DFT results

4H-carborundum, N-on-C substitution paired with a vacancy on the C sublattice, on the hexagonal site of C and the quasi-cubic site of C, net spin 0 μB at charge +1 and 1 μB at charge 0, in a metastable form at charge 0 by HSE06 hybrid DFT (remark: from an extrapolated curve; such barriers missed their lab check, and real ones can be far lower) -> classical electron capture barrier at charge +1 from the configuration coordinate diagram 0.10 eV
Ta2N (P-3m1), free-standing 0.7 nm thick (01-11) film, 9 atomic layers, both faces Ta-terminated and cut 0.18 Å above the next N layer, 300 K, current along [2-1-10] by PBEsol on rescaled r²SCAN geometries (remark: not checked against measurements) -> width-normalized ballistic conductance at ΔE_F = -0.2 eV 3.98 G₀/nm, width-normalized ballistic conductance at ΔE_F = -0.1 eV 4.34 G₀/nm, width-normalized ballistic conductance at ΔE_F = +0.1 eV 3.65 G₀/nm, width-normalized ballistic conductance at ΔE_F = +0.2 eV 4.19 G₀/nm
Si(100)-(2×1), with one OH and one H on each dimer, and every OH on the same side of the row, reaction O-H* + O-Ta(NMe2)4* → (O)2Ta(NMe2)3* + HNMe2 (later ligand exchange; following O-H* + Ta(NMe2)5 → O-Ta(NMe2)4* + HNMe2; the grafted Ta is bonded to one O of the surface), 1.18 nm² cell by rev-vdW-DF2//r²SCAN+rVV10 (remark: r2SCAN+rVV10 missed its lab check on barriers; may be largely strain) -> energy barrier 0.35 eV, activation barrier for the reverse reaction, starting from the adsorbed products 0.82 eV, overall kinetic barrier (largest E_later − E_earlier over all pairs of states, counting desorption) 0.47 eV
Si–Cl bond-breaking reaction of Si(SiH3)3–Cl, a cluster model for Si following halogen-based etching, with OH⁻(aq), 2 further explicit waters, etchant at 1 mol/L, direct path with no adduct by ωB97M-V/SMD//B3LYP-D4 (remark: this method missed its lab check) -> ΔG of the reactant complex vs. separated reactants (25 °C) 29.9 kJ/mol, G(product complex) − G(separated reactants) at 25 °C -84.3 kJ/mol